Simulation summary

| Compound | Case | Theory | Remark | ¹⁷O quadrupolar coupling constant C_Q [MHz] |
|---|---|---|---|---|
| amorphous InGaZnO_x (In/Ga/Zn molar ratio 3/2/1) | O atom (bonded to 3 In and 1 Ga; to 2 In and 1 Ga without the defect; 2.78 Å from the defect) at an O vacancy holding one H (charge -1; as H on metal; the missing O was bonded to 2 In, 1 Ga and 1 Zn; nearest metals Ga at 1.6 Å, In at 2.1 Å, In at 2.2 Å, Zn at 2.9 Å and Zn at 3.0 Å) | HSE06 on r2SCAN geometries | such values missed their lab check; a learned potential made the glass; it may ionize in a larger cell; metals trap two of the electrons, and in HSE06 such forms are almost never as stable as charge +1; the sign means little, as η is near 1 | -1.92 |
| amorphous In-Ga mixed oxide with a molar In-to-Ga ratio of 1:5 | O atom (bonded to 1 In and 2 Ga; 2.62 Å from the defect) at interstitial H (charge -1; as a hydroxyl; nearest metals Ga at 2.6 Å, Ga at 2.6 Å, Ga at 2.7 Å, Ga at 2.8 Å and Ga at 3.0 Å) | LAK on r2SCAN geometries | such values missed their lab check; a learned potential made the glass; metals trap two of the electrons, and in HSE06 such forms are almost never as stable as charge +1; includes a lasting rearrangement of the glass; the sign means little, as η is near 1 | -4.75 |